Simulation summary

Task: estimate the r2SCAN+rVV10 result for the reaction Mg-O-H* + Hf(NMe2)4 → Mg-O-Hf(NMe2)3* + HNMe2 (next cycle's ligand exchange; following O-H* + MgCp2 → O-Mg(C5H5)* + CpH and then O-Mg(C5H5)* + H2O → O-Mg(OH)* + CpH; the grafted Mg is bonded to two O and one OH of the surface) on α-cristobalite SiO₂(101) surface with a single-silanol density of 4.9 nm⁻² (1.63 nm² supercell) (remark: the reference surface relaxed to a lower form).
Answer: zero-point correction to ETS, with the separated reactants as the zero of energy -0.14 eV and zero-point energy correction to the reaction energy from the separated reactants to the separated products -0.04 eV